DFT results

| Compound | Symmetry | Theory | Remark | Magnetic moment per atom [μB per atom] |
|---|---|---|---|---|
| Br₅Cs₂Ir | P4/mmm, no. 123 | optB88-vdW | - | 0.1 |
| CoTeO3 | Pnma | hybrid DFT (HSE06) | not the ground state | 0.6 |